Calculated properties

formula, space group, method, remark, polycrystalline transverse sound velocity [km s⁻¹], elastic Debye temperature θ_D [K]
orthorhombic Ru4Co3Au2 intermetallic, "Fmm2, #42", MACE-MPA-0 (machine-learned potential), not the ground state, 2.719, 375.3
orthorhombic hafnium zirconium aluminum arsenide (HfZr5AlAs2), "Amm2, #38", PET-OMat-S (machine-learned potential), -, 2.639, 321.9
monoclinic Cd3Zn3Te2S2Se2, "Cm, #8", PET-OMat-S (machine-learned potential), -, 1.946, 215.3
tetragonal Cd6NiPtAu4 intermetallic, "I4/mmm, #139", PET-OMat-S (machine-learned potential), -, 1.220, 155.8
monoclinic HgMg2SeSTe, "Cm, #8", PET-OMat-S (machine-learned potential), -, 1.816, 197.9
FeRu4CoAl6, Amm2, PET-OMat-S (machine-learned potential), not the ground state, 3.455, 486.9
FeCo3Pd2, P-3m1, r²SCAN, -, 2.480, 356.5
CaLaPtSi, Pm, PET-OMAD-S (machine-learned potential), -, 1.809, 209.1
Hf2SiGe, P4/mmm, AM05, -, 2.066, 259.5
monoclinic Ga4SeSTe4, "Cm, #8", PET-OMat-S (machine-learned potential), -, 1.796, 188.5
Mn4CoAl5, P4/mmm, GGA-PBEsol, -, 4.164, 593.5
orthorhombic Nb12Ta3Mo intermetallic, "Amm2, #38", PET-OMAD-S (machine-learned potential), -, 1.601, 208.7
orthorhombic LiAgCuTaTe4, "P222, #16", r²SCAN, -, 1.262, 132.2
tetragonal SrAgAl3Ga3 intermetallic, "P4mm, #99", PET-OMAD-S (machine-learned potential), -, 1.969, 243.0
orthorhombic Cu4Zn2SiGeS4Te4, "Amm2, #38", PET-MAD-S 1.6 (machine-learned potential), -, 2.337, 276.1
monoclinic Cr2Pd3Pt5 intermetallic, "Pm, #6", PET-OMat-S (machine-learned potential), not the ground state, 2.229, 300.0